Simulation summary

Task: estimate the HSE06 result for Cs3LiF4 in R-3c.
Answer: computed minimum direct band gap 7.31 eV

Q: What does HSE06+D3 give for CaAl2As2 in R-3m?
A: The computed minimum direct band gap is 1.91 eV, the density ρ is 3.64 g/cm^3 and the energy above the lowest-energy combination of other phases is 43 meV per atom.